crystal & symmetry & system & method & remark & result \\
\hline
HfTe$_3$ & No. 11 & Sn$_\text{Hf}$, dopant: Sn, 12.5% & r2SCAN+rVV10 & doubtful & mean density of states in a window of roughly ±0.4 eV centred on E$_F$ 0.375 states/eV per atom \\
BaAg2GeSe4 & I222 & Bi substituting for Se, 1 in 16 & r2SCAN+rVV10+SOC & doubtful: it includes the strain energy of another functional's geometry & substitution energy E$_{sub}$ 2.11 eV \\
K$_2$RbTeH & No. 123 & Cs$_\text{Rb}$, dopant: Cs, 25% & HSE06 & - & a-axis lattice constant 5.450 Å; unit cell dimension c 5.587 Å; average distance from the dopant site to its 2 nearest neighbors 2.876 Å; change in cell volume per atom 2.032 % \\
Al$_4$Ag$_3$ & No. 166 & (10$\bar{1}$1) face, 7.6 Å thick layer & v2-sregTM & - & mean density of states in a window of roughly ±0.2 eV centred on E$_F$ 0.371 states/eV per atom \\
ZrMn2Pd9 & P4/mmm & neutral Pd vacancy (site 3 of 4), 24-atom cell & mBEEF & - & mean density of states in a window of roughly ±0.4 eV centred on E$_F$ 0.622 states/eV per atom; spin polarisation near the Fermi level -5.08 %; cell spin magnetic moment 18.09 Bohr magnetons; largest local magnetic moment (spin contribution) 4.207 Bohr magnetons \\
Ge4STe3 & Cm & Sb substituting for Te (site 1 of 4), 1 in 12 & HSE06 & - & theoretical largest energy gap near the Fermi level 0.409 eV; theoretical HOMO-LUMO gap 0.000 eV \\
ZnHg$_2$Te$_3$ & No. 119 & P$_\text{Te}$ (next to 4 Hg), 1 out of 15 & HSE06 & - & substitution energy E$_{sub}$ 1.46 eV \\
Ir$_2$Ba$_2$BGe$_2$ & No. 12 & (010) face, 8.6 Å thick layer & r2SCAN & - & surface formation energy 1.13 J/m² \\
Nb$_2$Ti & No. 63 & (001) face, 9.5 Å thick layer & r2SCAN & - & mean density of states in a window of roughly ±0.2 eV centred on E$_F$ 1.355 states/eV per atom \\
AlZn$_2$AgSe$_4$ & No. 121 & (100) face, 14.4 Å thick layer & HSE06 & - & theoretical bandgap 1.83 eV \\
NaGeSb & No. 186 & (10$\bar{1}$0) face, 13.9 Å thick layer & LDA & doubtful: it includes the strain energy of another functional's geometry & surface formation energy 0.73 J/m² \\
MoW$_4$Nb & No. 156 & (11$\bar{2}$0) face, 6.7 Å thick layer & r2SCAN+SOC & - & workfunction 4.79 eV \\
Pt$_2$CuTi$_3$ & No. 123 & - & PBEsol & - & bulk modulus B$_0$ 189 GPa \\
AgFeKF$_6$ & No. 5 & neutral V$_\text{F}$ (site 3 of 3), 27 atoms per supercell & TASK & doubtful: the cells may be in different spin or electronic states, so their differences needn't come from the stated change & cell spin magnetic moment 15 Bohr magnetons \\
Ru$_2$MoZr$_3$Si$_3$ & No. 8 & Nb$_\text{Zr}$ (site 1 of 2), 1 out of 9 & r2SCAN & - & substitution energy E$_{sub}$ 0.69 eV \\
Zr5Pb3P & P63/mcm & neutral Pb vacancy, 36-atom cell & HSEsol & - & mean density of states in a window of roughly ±0.4 eV centred on E$_F$ 0.503 states/eV per atom \\
Al$_2$Nb$_7$HfC$_6$ & No. 156 & B$_\text{C}$ (site 6 of 6), dopant: B, 16.7% & r2SCAN+rVV10 & - & mean density of states in a window of roughly ±0.4 eV centred on E$_F$ 0.233 states/eV per atom \\
Li2WO4-IV & C2/c & (001) surface, 12.5 Å film & vdW-DF-C09 & - & electron affinity 3.26 eV \\
PdPtCa$_2$ & No. 225 & (110) face, 7.3 Å thick layer & optB88-vdW & - & theoretical bandgap 0.00 eV \\
VMoTiO$_6$ & No. 102 & (100) face, 7.0 Å thick layer & HSE06 & doubtful: this k-mesh is coarse for a metal & E$_{vac}$ − E$_{VBM}$ 6.42 eV \\
Ga$_4$Au$_6$SrBa & No. 191 & - & r2SCAN & doubtful & mean density of states in a window of roughly ±0.4 eV centred on E$_F$ 0.441 states/eV per atom \\
Mn2FeNi & I-4m2 & - & MEAM (force field) & - & lowest zone-center optical phonon frequency (negative if imaginary) 163.4 cm^-1 \\
V$_4$SeS$_7$ & No. 156 & - & rVV10 & - & atomic volume 18.1 A^3/atom \\
ScGaN2 & Cm & - & HSE06 & - & a-axis lattice constant 11.39 Å; b-axis length 3.384 Å; unit cell dimension c 6.069 Å; D$_{calc}$ 4.752 g cm⁻³; average nearest-neighbor distance ⟨d$_{NN}$⟩ 1.978 Å; β (conventional cell) 121.5 ° \\